- orthorhombic LaMgON (space group Pca2_1): r²SCAN powder d_eff 5.05 pm/V, d_max for E(2ω) ∥ E(ω) 9.00 pm/V, Miller δ 0.066 pm/V